We ran r2SCAN on FePt2Ni (space group I-4m2, No. 119) and found that its lattice parameter a is 3.752 Å, its cell length c is 7.701 Å, its ρ_calc is 15.46 g/cm^3, its average nearest-neighbor distance is 2.653 Å and its closest atom–atom distance is 2.653 Å. Experiment gives FePt2Ni (ferronickelplatinum, P4/mmm) a density of 15.39 g/cm³.